DFT results

compound; space group; system; theory; remark; ρ_res [μΩ-cm]; ρ_res/c (c = defect concentration) [μΩ cm per % of sites]
cubic W; Im3̄m; randomly distributed Cl_W substitutional defects, 6.0 per 100 lattice sites, atoms at rest, averaged over directions; r2SCAN + Kubo-Greenwood on PBEsol geometries; "spin-orbit coupling, which is left out, would probably raise it; many defects may have changed form on relaxing"; 72.7; 12
NiAl; Pm-3m; randomly placed Ti atoms on Al sites, 2.8 per 100 lattice sites, or 6% of the Al sites, atoms at rest, averaged over directions; PBEsol + Kubo-Greenwood; -; 20.4; 7.2
hexagonal Ru; P6₃/mmc; randomly distributed Pd_Ru substitutional defects, 3.1 per 100 lattice sites, atoms at rest, averaged over directions; LDA + Kubo-Greenwood on PBEsol geometries; -; 5.8; 1.9
Ir; Fm-3m; randomly placed Cl atoms on Ir sites, 2.9 per 100 lattice sites, atoms at rest, averaged over directions; PBEsol + Kubo-Greenwood; -; 14.7; 5.1